DFT results

Formula; Symmetry; Functional; Result
KMnCrCl5; C2/c; r²SCAN+U+rVV10; "electrons per atom (filled shells, K 3p) 6.0; band centre from the valence band top (filled shells, K 3p) -13.10 eV; electrons per atom (filled shells, Mn 3d) 5.2; band centre from the valence band top (filled shells, Mn 3d) -3.73 eV; electrons per atom (filled shells, Cr 3d) 4.6; band centre from the valence band top (filled shells, Cr 3d) -1.77 eV"
CeRb2P2S7; C2, No. 5; r²SCAN+rVV10; "other spins edge below the valence band top 1.07 eV; other spins edge above the conduction band bottom 0.49 eV"